monoclinic gallium(III) oxide, Al_Ga defect, Wyckoff letter i, multiplicity 4, bonded to 4 O, mean bond length 1.85 Å / r²SCAN with HSE06 band edges / only stable charge: 0.00 e
O interstitial in amorphous In-Ga-Zn-O (In:Ga:Zn = 4:1:1), Fermi level at the CBM, chemical potential set by ½O2, site forming a peroxide-type O–O dimer in the 0 charge state, one atom with bond lengths of 2.01 Å to Zn and 2.21 and 2.65 Å to In, the other 2.20 and 2.26 Å to In / HISS (remark: a learned potential made the glass; not checked against measurements, and a related check on crystals missed; one site in one model; includes a lasting rearrangement of the glass) / formation energy (charge 0): 0.03 eV
hydroxylated α-quartz SiO2(0001) with 9.7 geminal silanols per nm², etch step (*O)2SiF2 + HF(g) + H2O(g) → (*O)SiF3 + *OH + H2O(g) (HF breaking the Si-O back bond, with H2O as the proton's relay), 1.44 nm² surface cell / RPBE//r²SCAN+rVV10 (remark: r2SCAN+rVV10 missed its lab check on barriers; a higher saddle may lie on the way; a lower path may exist; the saddle covers only a later part of the step) / activation barrier (from the adsorbed state): 1.81 eV / transition-state energy (relative to the separated reactants): 0.95 eV
aqueous-phase reaction between Si(NH2)3(NHBH2) and H3PO4 giving Si(NH2)3(OP(O)(OH)2) and BH2(NH2), undissociated species, c = 1 mol/L, pure H2O as implicit solvent only / LC-ωPBE-D3(BJ)/SMD//B3LYP-D4 (remark: checked against only a few measurements) / Gibbs energy of reaction at 25 °C: -98.4 kJ/mol